Simulation summary

formula, space group, theory, result
K5NpO4(O2)2, I-4, r²SCAN shifted to the HSE06 gap, refractive index at 589 nm (across c) 1.90; refractive index at 589 nm (along c) 2.19
MoCa₃N₄, Pmn2₁, r²SCAN, field gradient Vzz (Mo) 11.3 ×10²¹ V/m²; field gradient's asymmetry (Mo) 0.24; quadrupole coupling size (Mo) 6.00 MHz; highest NQR line (Mo) 1.78 MHz